DFT results

the Ti4Fe(100) surface [I4/m, no. 87] (film thickness 3.5 Å) was studied in r2SCAN+rVV10, where its E_surf equals 2.51 J/m^2. the InGa2As3(100) surface [C2, no. 5] (film thickness 12.3 Å) was studied in HSE06, where its E_surf equals 0.60 J/m^2.